DFT results

When an O atom (bonded to 1 In and 2 Ga at 1.83 to 2.11 Å) in non-crystalline In-Ga oxide of metal composition In:Ga = 1:2 (pristine structure from quench run 8) is calculated with r2SCAN (remark: such values missed their lab check; a learned potential made the glass), the ¹⁷O quadrupole coupling constant (C_Q) is 5.05 MHz and the electric field gradient asymmetry parameter is 0.35.

When the point defect Mo_Ge in alpha-germanium (ground-state configuration in each charge state) is calculated with HSE06, the relaxation volume in charge state 0 is 4.8 Å^3, the rate of change of formation energy with (001) in-plane biaxial tensile strain at charge 0 is -28 meV/% and the strain derivative of the defect formation energy under uniaxial tension along [110], charge state 0 is -14 meV/%.

When EtSH adsorbed on fluorinated hexagonal La2O3(0001), with 15.0 F per nm² (molecular adsorbate, areal density 0.83 nm⁻²) is calculated with r2SCAN+rVV10 (remark: one of several forms of this termination; the surface is metastable, as it has a lower form), the substrate deformation energy E_def,sub is 0.06 eV, the adsorbate contribution to the deformation energy is 0.00 eV, the interaction energy between the distorted adsorbate and distorted surface is -0.78 eV and the nonlocal vdW term of the adsorption energy is -0.21 eV.

When a Cl atom (bonded to Zn of the surface) of reacted Si2Cl6 (split into Cl5Si2 (on O) and Cl (on Zn)) on hydroxylated (0001) surface of wurtzite ZnO with 5.6 bridging OH groups per nm² (areal coverage of 0.92 per square nanometer) is calculated with PBEsol ΔSCF on r2SCAN+rVV10 geometries (remark: not checked against measurements; the slab has an unscreened polarization field; other products may be lower), the ΔBE(Cl 2p3/2) vs. Cl bonded to Si in Si2Cl6(g) is -4.86 eV.

We ran LAK on r2SCAN geometries on a Zn atom (bonded to 4 O; 2.67 Å from the defect) at interstitial H (charge -1; as H on metal; nearest metals Zn at 1.8 Å, Zn at 1.8 Å, Zn at 2.5 Å, Zn at 2.7 Å and In at 3.0 Å) in amorphous oxide with a metal composition of In:Ga:Zn = 1:1:2 (remark: such values missed their lab check; a learned potential made the glass; usually not the lowest form at this charge) and found that its zinc-67 quadrupolar coupling C_Q is -20.5 MHz.

We ran r2SCAN on the N_O-S_O complex in alpha-quartz silicon dioxide (space group No. 154) (ground-state configuration in each charge state) (remark: its two charges lie on unlike sites or axes; not checked against measurements) and found that its E(+/0) - E_VBM is 2.08 eV, its pressure coefficient of the energy separation from the VBM up to the (+1/0) level is 141 meV/GPa and its d(EC − ET)/dp, +1/0 level is -48 meV/GPa.

When the Ge_Y-Ge_Y complex in cubic yttrium(III) oxide (space group No. 206) (charge -1, spin 1/2, on the Y site with 6 O at a mean 2.28 Å and the Y site with 6 O at a mean 2.28 Å, about C1 symmetry, nucleus: O with 1 Ge at 1.84 Å and 3 Y at 2.35 to 2.44 Å, 1.84 Å from the atom with the most spin) is calculated with r2SCAN on HSE06 geometries (remark: this charge is never the stable one; in a test radical the isotropic part was over 25% off the all-electron value), the ¹⁷O isotropic hyperfine coupling constant is -58.2 MHz and the A_dip(¹⁷O) (A∥ = A_iso + 2A_dip) is -13.9 MHz.

When Zr(cyclo[C(CH2)CHCHCHCH])(CH3O)(MeCp)(CH3) adsorbed on Si-terminated ZrSi2(021) (axes c < a < b) is calculated with rev-vdW-DF2, the shortest C–Si bond length between adsorbate and surface is 1.94 Å, the shortest C–Zr bond length between adsorbate and surface is 2.82 Å, the shortest H–Zr bond length between adsorbate and surface is 2.27 Å, the longest Zr-C bond length in the adsorbate is 2.60 Å, the longest C–C bond in the adsorbed species is 1.50 Å and the internal Zr-O bond length of the adsorbate is 1.96 Å.

We ran HSE06-D3(BJ)//r2SCAN+rVV10 on the reaction H2(g) + CH3* → H* + CH4(g) (exchange with a surface group; the molecule's H atom bonds to the surface group's C atom, and the rest of the molecule stays on the surface) at a surface In atom on otherwise unpassivated InN(11-20) surface (co-adsorbed H on an adjacent N, slab supercell with 1.40 nm² surface area per side) (remark: not checked against measurements) and found that its activation energy from the adsorbed state is 1.27 eV, its transition-state energy relative to the separated reactants is 1.11 eV, its reverse reaction barrier relative to the adsorbed product state is 1.38 eV and its max(Ej − Ei) over all states i and later states j of the reaction path, including the desorbed state is 1.27 eV.

When Be on Al's site in wurtzite AlN (space group P63mc) (charge 0, spin 1/2, about C3v symmetry, nucleus: Al with 4 N at 1.87 to 1.90 Å, 1.89 Å from the atom with the most spin, mean of 3 alike) is calculated with r2SCAN on HSE06 geometries, the ²⁷Al quadrupolar coupling constant is 4.74 MHz and the integrated spin magnetization in the atom's Voronoi volume is -0.003 electrons.

We ran HSE06 on the point defect Co_Ti in rutile titania (charge -1, spin 2, about D2h symmetry, nucleus: O with 3 Ti at 1.94 to 1.99 Å, 4.5 Å from the atom with the most spin, mean of 2 alike) (remark: the ground state is unsure; the sign means little, as η is near 1) and found that its electric quadrupole interaction constant eQV_zz/h of O-17 is 1.75 MHz and its asymmetry parameter η is 0.92.

We ran r2SCAN on an O atom (bonded to 1 In, 1 Ga and 1 Zn at 1.83 to 2.10 Å) in amorphous oxide with a metal composition of In:Ga:Zn = 2:3:1 (pristine structure from quench run 5) (remark: such values missed their lab check; a learned potential made the glass) and found that its ¹⁷O quadrupole coupling constant (C_Q) is 4.68 MHz and its electric field gradient asymmetry parameter is 0.85.

When interstitial B in stibnite Sb2S3 (space group Pnma) is calculated with HSE06, the minimum B–S interatomic distance in charge state +3 is 1.91 Å, the minimum B–S interatomic distance in charge state +1 is 1.88 Å and the minimum B–S interatomic distance in charge state -1 is 1.86 Å.

We ran r2SCAN on the recoil ejection of SiH from the surface of β-Si3N4(0001) with Si–H and NH densities of 6.0 and 6.0 nm⁻² (SiH launched as a whole along the outward normal, its Si having 3 bonds to surface N and lying 1.16 Å below the outermost atom, 1.50 nm² surface cell, T = 0 K) (remark: not checked against measurements) and found that its frozen-geometry removal energy E_rem of neutral SiH is 13.26 eV.

We ran ωB97M-V without VV10//ωB97X-D3(BJ) on gaseous YCl3(py) (name: trichloro(pyridine)yttrium) and found that its dipole moment μ is 8.47 D.

We ran ωB97M-V/C-PCM//B3LYP-D4 on anionic HF2⁻ cleavage of the Sn-O bond of the Sn(CH3)2(OH)-OSn(OH)2CH3 cluster (tin-oxo resist model) in water (3 additional explicit H₂O, etchant at 1 mol L⁻¹, path starting with binding of the new group at the metal center) (remark: this method missed its lab check; includes the metal's uptake of water; the metal may hold too few waters; forms with a further bridge, which can be much lower, were left out) and found that its relative Gibbs energy of the pre-reactive complex (25 °C, separated reactants as zero) is -5.2 kJ mol⁻¹, its Gibbs free energy of the first transition state (Sn-F bond formation and H transfer) relative to the separated reactants at 25 °C is 9.5 kJ mol⁻¹, its free energy of intermediate 1 (bond not yet cleaved, new ligand other than water bound to the metal) at 25 °C with respect to the separated reactants is -31.4 kJ mol⁻¹, its free energy of intermediate 2, with the bond unbroken and a new non-aqua ligand on the metal centre, relative to the isolated reactants at 25 °C is -46.7 kJ mol⁻¹, its free energy of the third transition state (2 hydrogen transfers) relative to the isolated reactants at 25 °C is -2.7 kJ mol⁻¹ and its Gibbs energy ΔG at 25 °C of the third intermediate referenced to the separated reactants (uncleaved bond, new ligand other than water at the metal centre) is -51.1 kJ mol⁻¹.

When the reactant adduct in the vapor-phase protolysis step In(OH)Cl2 + H2O → In(OH)2Cl + HCl (spin multiplicity 1) is calculated with PBE0-D3(BJ)//ωB97X-D3(BJ) (remark: not checked against measurements), the H_rel (298 K, separated reactants as zero) is -73.3 kJ mol⁻¹.

We ran r2SCAN+rVV10 on (0001)-oriented wurtzite Al0.67Sc0.33N between shorted (110)-oriented molybdenum electrodes (8 cation planes thick, ordered alloy with zigzag chains of the rarer cation, bcc Mo strained to fit the film, abrupt single-domain model, with Al in place of the metal of the electrode's first plane at its top interface, polarized toward the top interface, at the interface that the polarization points away from) (remark: not checked against measurements; an electrode reconstructed) and found that its distance between the film's outermost cation plane and the first electrode plane is 2.55 Å, its vertical buckling in the electrode's terminating layer at the interface is 0.29 Å, its area-normalized Bader charge of the adjacent half-electrode is 3.35 e/nm², its avg. Bader charge, outermost film N is -2.01 e and its largest outward offset of the film's N from its terminal cation layer is 0.86 Å.

When the reaction Rh(EtCp)(cod)* → Rh(EtCp)* + cod* on Rh(211) precovered with 11.2 H per nm² (1.78 nm² cell, cod: 1,5-cyclooctadiene) is calculated with harmonic transition-state theory on RPBE//rev-vdW-DF2 (remark: the barrier may be too high, as the path starts above the reactants' lowest state; a lower path, on which other bonds change too, may exist; DFT didn't follow the whole path; may be too fast, as any rise to the separated fragments isn't counted), the log10 of the unblocked reaction probability per gas-surface encounter at 300 °C (no blocking by the layer) is -31.9.

We ran HSE06 on r2SCAN geometries on a Ga atom (bonded to 4 O; 3.54 Å from the defect) at an O vacancy (charge +2; the missing O was bonded to 3 Ga; nearest metals Ga at 2.5 Å, Ga at 3.3 Å, Zn at 3.3 Å, Zn at 3.4 Å and Ga at 3.5 Å) in non-crystalline Ga-Zn oxide of metal composition Ga:Zn = 2:1 (remark: such values missed their lab check; a learned potential made the glass; includes a lasting rearrangement of the glass) and found that its ⁷¹Ga quadrupolar coupling constant C_Q is -20.9 MHz.

We ran rev-vdW-DF2 on the band of the antisymmetric deformation of CH3 bonded to Si (mixed with the antisymmetric deformation of CH3 bonded to N; umbrella of CH3 bonded to N; 7 modes per cell) at the reacting site after the step SiMe3(NMe2) → SiMe3* + NMe2* on Cu(111) (clean) (cell area 0.9 nm²) (remark: not checked against measurements; the product may have lower forms) and found that its out-of-plane IR intensity per cell is 0.7 km/mol.

We ran r2SCAN on HSE06 geometries on the F_O-La_Zr complex in ordered Hf0.5Zr0.5O2 (space group No. 7) (polar orthorhombic phase, Hf and Zr in alternate (001) planes, charge -1, spin 1/2, on the O site with 1 Hf and 2 Zr at a mean 2.11 Å, about C1 symmetry, nucleus: Hf with 7 O at 2.06 to 2.23 Å, 3.38 Å from the atom with the most spin) (remark: hardly checked against measurements for such a metal; this charge is never the stable one; the isotropic part lacks core polarization) and found that its isotropic component of the ¹⁷⁷Hf hyperfine tensor is 21.6 MHz and its axial part (A∥ − A_iso)/2 of the ¹⁷⁷Hf hyperfine tensor is -0.82 MHz.

When gaseous AlMe2(NC4H8) (name: dimethyl(pyrrolidino)aluminium) is calculated with PBE0-D3(BJ)//ωB97X-D3(BJ) (remark: not checked against measurements), the adiabatic IE is 7.27 eV.

We ran RPBE ΔSCF on r2SCAN+rVV10 geometries on a Cl atom (bonded to Si, and to Ir of the surface) of intact adsorbed SiMe2Cl2 on Ir(111)-(2×2) with 0.25 ML of O in fcc sites (areal coverage of 0.98 per square nanometer) (remark: its lab check passed, but had no case like this; at best metastable, as a reacted form is lower) and found that its Cl 2p3/2 binding energy (referenced to the Fermi level, calibrated to one measured line) is 199.32 eV.

We ran LDA on r2SCAN+rVV10 geometries on a free-standing (101) film of 6 cation layers cut from tetragonal (P42/nmc) Hf0.5Zr0.5O2 (indexed on a 3.6 × 3.6 × 5.2 Å cell, Hf and Zr in alternate planes, bare, doped with 2 Nd for Hf and 1 O vacancy per 45 Å² cell, dopants in the middle layers) (remark: not checked against measurements; includes the doped film's leaving its phase) and found that its Nd doping energy relative to hexagonal Nd2O3 as reactant and monoclinic HfO2 as product is -0.438 eV per Nd and its absolute value of the change in the vacuum potential jump on dopant incorporation is 0.39 eV.

When the cleavage of the Al–N bond by HF in water for the Al(OH)2(H2O)-NH2 cluster model of AlN (3 additional explicit H₂O, etchant at 1 mol L⁻¹, path starting with binding of the new group at the metal center) is calculated with LC-ωPBE-D3(BJ)/SMD//B3LYP-D4 (remark: this method missed its lab check; the change with temperature is unreliable; the metal has fewer neighbors than in many solids, so may react far more easily than its film; the metal may hold too few waters; ωB97M-V's barriers on metals are below measured ones), the log10 of the Eyring rate constant per bond (s⁻¹) at 80 °C and 1 M etchant is 7.3.

When the reaction O-GaEt2* + H2O → O-GaEt(OH)* + C2H6 (co-reactant's ligand exchange; following O-H* + GaEt3 → O-GaEt2* + C2H6; the grafted Ga is bonded to one O and one OH of the surface) on hydroxylated monoclinic-phase HfO2 (-111), OH site density 2.3 per nm² terminal plus 2.3 per nm² bridging (1.31 nm² surface cell) is calculated with r2SCAN+rVV10 (remark: the saddle covers only a later part of the step), the Bader charge of the reacting Ga atom at the transition state is 1.62 e and the Bader charge of the reacting C atom at the transition state is -0.39 e.

We ran r2SCAN+rVV10 on polar orthorhombic (Pca21) HfO2 with Y on 12.5% of the cation sites and compensating vacancies on 3.12% of the O sites, with the dopants filling adjacent cation planes in turn, normal to the polar phase's b axis (stress-free, Hf28Y4O62 cell) and found that its mean Born effective charge on Y atoms is 3.96 e, its mean Born effective charge on Hf atoms is 5.12 e and its mean Born effective charge on O atoms is -2.57 e.

When Bi on Si's site next to interstitial Si in diamond cubic Si (space group Fd-3m) (in its lowest form at each charge) is calculated with r2SCAN, the relaxation volume in charge state -1 with the Fermi level at the valence band maximum is 25.1 Å^3, the relaxation volume in charge state -1 with the Fermi level at the conduction band minimum is 27.9 Å^3, the min. slope of formation energy vs. (001) biaxial tensile strain across orientational variants of the defect, q = -1, EF = VBM is -329 meV/%, the (dE_f/dε_∥)_max over orientations, (001) biaxial strain, tension positive, q = -1, EF = E_VBM is 82 meV/%, the dE_f/dε for uniaxial stress ∥ [110] (ε > 0 in tension, q = -1, EF = E_VBM, min. over orientations) is -189 meV/% and the strain coefficient of the formation energy (tension positive) for uniaxial loading along [110] with free lateral relaxation, most positive over orientations, charge -1, Fermi level at EV is 41 meV/%.

We ran rev-vdW-DF2 on an ordered monolayer of the carboxylic acid C7HF5O2 (R-COOH → RCOO* + ½ H2, R = pentafluorophenyl) on unmodified ruthenium (0001) (remark: this kind of calculation missed its lab check) and found that its optimal packing density among 2.65, 3.17 and 3.97 (lowest energy per molecule) is 3.97 molecules/nm².

When Fe on Ga's site next to P on N's site in wurtzite GaN (space group P63mc) (charge +1, spin 2, about C3v symmetry, nucleus: Ga with 4 N at 1.92 to 1.98 Å, 2.91 Å from the atom with the most spin, mean of 3 alike) is calculated with DD-PBE0 on HSE06 geometries (remark: may be spin-contaminated), the ⁶⁹Ga quadrupolar coupling constant CQ is 15.8 MHz and the integrated spin magnetization in the atom's Voronoi volume is 0.004 electrons.

When S at the Mo(110)/TaN(0001) coincidence interface with N-terminated WC-type TaN (substituting on the most open Mo site, one solute atom per 1.05 nm², matched at 15:14 surface cells, rotated by 0.4°, TaN strained by 1.4% and -0.7%) is calculated with r2SCAN (remark: not checked against measurements; an idealized interface, with no sites tried inside the TaN), the segregation energy relative to a substitutional site in bulk Mo (negative = favorable segregation) is -0.65 eV.